Computed values

## Hf₃TiO₈ in Cmmm
GW (G0W0@r2SCAN) results
theoretical direct band gap: 3.206 eV

## gamma-SeO₂ in Pmc2₁, biaxially strained by -1% in the (001) plane
HSEsol results
theoretical direct band gap: 5.315 eV

## Bi₂TeO₆ in Aea2, biaxially strained by +0.75% in the (001) plane
SCAN results
theoretical direct band gap: 1.833 eV

## CaTa₂O₆ in P4/mmm
HSE06 results
theoretical direct band gap: 4.230 eV

## C₄H₁₂Ag₂N₄O₈Pt in P2₁/c
HSE06+D3 results
theoretical direct band gap: 3.086 eV

## CsLuCl2Br2 in R3m
HSE06@PBE results
theoretical direct band gap: 5.901 eV

## C₅H₅ClIN in P2₁/m
HSE06+D3 results
theoretical direct band gap: 3.108 eV
hole eff. mass (directional harmonic avg.): 3.205 mₑ

## Mg₂BiSbN₄ in Pmn2₁
evGW@r2SCAN results
theoretical direct band gap: 2.629 eV

## CO₂ in P4₂/mnm
r2SCAN+D3(BJ) results
theoretical direct band gap: 7.740 eV

## C₁₂H₈N₂O₄ in P1̄, under 1 GPa
HSE06+D3 results
theoretical direct band gap: 3.537 eV
hole eff. mass (directional harmonic avg.): 3.801 mₑ

## YSc₂GaN₄ in Pmmm
HSE06 results
theoretical direct band gap: 1.633 eV

## CTe₂ in Pbcn, under 0.5 GPa
evGW0@r2SCAN results
theoretical direct band gap: 1.851 eV

## PtSnSe₃ in C2/m
DD-RSH-CAM results
theoretical direct band gap: 1.716 eV

## MoWO₆ in P4mm
HSE06@PBE results
theoretical direct band gap: 1.804 eV

## NaCaTlGe in F4̄3m
HISS results
remark: doubtful: the gap is so narrow that the bands may be crossed or inverted
theoretical direct band gap: 0.177 eV

## Tl₂GaAl₂N₅ in I4̄m2
r2SCAN results
remark: doubtful: the gap is so narrow that the bands may be crossed or inverted
theoretical direct band gap: 0.056 eV

## C₂N₂Se₃ in Pnma
PBEsol results
theoretical direct band gap: 1.840 eV

## CdS in P6₃mc
LDA results
theoretical direct band gap: 1.192 eV
experiment: CdS (sphalerite, F-43m): band gap = 2.42 eV (298 K)

## Pb4Sn2S3Se3 in Cm, -1.5% biaxial strain in the (100) plane, other dimensions held
HSE06 results
theoretical direct band gap: 0.525 eV
E_strained − E_unstrained: 3.408 meV per atom
average in-plane stress (tensile positive): -1.297 GPa

## Cs₂InCl₅ in P4/mmm, +1% axial strain in the [100] direction
PBEsol results
theoretical direct band gap: 2.933 eV

## C₇H₅P in Pc
HISS+SOC results
theoretical direct band gap: 4.224 eV

## C8H4I2O2 in C2/c, on the lattice of C8H4Br2O2
DD-r2SCANH+SOC results
theoretical direct band gap: 5.516 eV

## PbH₃Cl in Cmc2₁
HSE06+D3 results
theoretical direct band gap: 5.040 eV
hole eff. mass (directional harmonic avg.): 1.649 mₑ

## Na2MnSiSe4 in P-4, +0.5% biaxial strain in the (100) plane
HSE06 results
theoretical direct band gap: 2.918 eV
maximum site-projected spin moment: 4.423 Bohr magnetons